Simulation summary

At the DFT-HSE06 level, CdAs2 (cadmium diarsenide) (No. 33) shows a calculated bandgap of 1.65 eV. Experiment gives CdAs2 (I4122) a band gap of 1.0 eV (298 K).
At the DFT-HSE06 level, CaUF6 (No. 225) shows a magnitude of the largest U magnetic moment within atomic spheres of 1.67 μB.
At the r2SCAN+rVV10 level, CePu3I8 (No. 12) shows a mean Ce Bader volume of 24.6 Å³, a mean Pu Bader volume of 25.0 Å³ and a mean I Bader volume of 48.3 Å³.
At the DFT-r2SCAN level, Pt5GeAs (No. 123) shows a Pt-5d N(EF) per eV per Pt atom of 0.46, a Ge-4s N(EF) per eV per Ge atom of 0.28, a Ge-4p N(EF) per eV per Ge atom of 0.44, an As-4s N(EF) per eV per As atom of 0.29 and an As-4p N(EF) per eV per As atom of 0.17.